Simulation summary

| formula | space group | case | functional | result |
|---|---|---|---|---|
| GaN | - | H<sub>i</sub> defect | HSE | nearest-neighbor H-N distance (charge state +1) 1.01 Å; nearest-neighbor H-Ga distance (charge state -1) 1.84 Å |
| Al<sub>7</sub>BN<sub>8</sub> | Cm | H<sub>i</sub> defect, chemically ordered alloy | r²SCAN | nearest-neighbor H-N distance (charge state +1) 1.02 Å; nearest-neighbor H-Al distance (charge state -1) 1.87 Å |
| ScAl7N8 | Cm | interstitial H, an ordered alloy | HSE | nearest-neighbor H-N distance (charge state +1) 1.04 Å; nearest-neighbor H-Al distance (charge state -1) 1.77 Å |
| alpha-Si<sub>3</sub>N<sub>4</sub> | P31c | H<sub>i</sub> defect | HSE | nearest-neighbor H-N distance (charge state +1) 1.03 Å; nearest-neighbor H-Si distance (charge state -1) 1.56 Å |